Calculated properties

r2SCAN meta-GGA gives TaBaO₂N [#26] a volume of 14.1 Å³ per atom. HSE06 hybrid DFT gives NaBaBi [P-62m] a calculated least direct gap of 0.90 eV. DFT (PBE) gives BaS₂O₇ [#2] a formation energy of -1.79 eV per atom. DFT (PBE) predicts that Ti₂CS MAX phase has a formation energy of -1.27 eV per atom. HSE06 hybrid DFT gives AgCs₂I [#166] a calculated band gap of 2.08 eV. PET-OMat gives VMgO₂ [#166] (temperature: 1600) a mean linear thermal expansion from 300 K to 1600 K in dynamics under a universal potential of 16.2 10⁻⁶/K and a largest less least expansion among the cell's axes, from 300 K to 1600 K, in dynamics under a universal potential of 4.4 10⁻⁶/K. r2SCAN meta-GGA gives Mg2P2O7·2H2O [Imm2] a formation energy of -2.15 eV per atom. r2SCAN meta-GGA predicts that RuMnCaSi₂ [#129] has a density of 4.82 g/cm³, a cohesive energy of 4.82 eV/atom and a states at Fermi level of 0.35 per eV per atom. r2SCAN meta-GGA gives SrBa₂TeO₆ [#87] a density of 6.12 g/cm³, an energy above competing phases of -55 meV/atom and a cohesive energy of 5.08 eV/atom. r2SCAN meta-GGA predicts that AlIn₂NaF₆ [#225] has a bulk modulus of 52 GPa. r2SCAN meta-GGA predicts that NpCdO₄ [#65] has a density of 8.15 g/cm³, an energy above competing phases of -50 meV/atom and a cohesive energy of 5.28 eV/atom. HSE06 hybrid DFT predicts that BiAcLaI₅ [#12] has a calculated least direct gap of 1.24 eV. a learned potential, quasi-harmonic to first order, on a structure that the potential relaxed and DFT didn't predicts that Al₂MgLa [#63] has a thermal expansion along c at 300 K by a learned potential of 11.1 10⁻⁶/K. HSE06 hybrid DFT predicts that AlCd₂KS₄ [#121] has a calculated band gap of 2.34 eV. r2SCAN+rVV10 predicts that Cu(IO3)2 [P21/m] has a calculated least direct gap of 1.21 eV. the RPA on formation and cohesion (on PBEsol's orbitals) predicts that SnLi₃ [#225] (remark: from white Sn) has a formation energy by the RPA of -0.41 eV per atom. PBEsol+DMFT at 600 K, paramagnetic predicts that Na2AlCrO4 [P2/m] (double counting: following, kelvin: 600) has a paramagnet's largest lasting local moment along one axis by DMFT of 2.9 μB and a largest instantaneous local moment along one axis by DMFT of 3.07 μB. r2SCAN meta-GGA gives CaPdIn2 [Cmcm] a density of 6.87 g/cm³, a cohesive energy of 3.46 eV/atom and a states at Fermi level of 0.39 per eV per atom. DFT (PBE) gives brownmillerite In₂Ba₂O₅ a net magnetic moment of 0.00 μB per atom. HSEsol predicts that CdNaSb [#194] has a calculated band gap of 0.74 eV. r2SCAN meta-GGA gives Sc8Rh7 [Pm-3m] a net magnetic moment of 0.00 μB per atom. r2SCAN meta-GGA predicts that PdIr₃P [#139] has a net magnetic moment of 0.00 μB per atom. r2SCAN+rVV10 gives Bi₃TlO₄Cl₂ [#123] a density of 8.17 g/cm³, an energy above competing phases of 21 meV/atom and a cohesive energy of 3.76 eV/atom. rev-vdW-DF2 predicts that Pb₃S₂I₂ [#166] has a net magnetic moment of 0.00 μB per atom.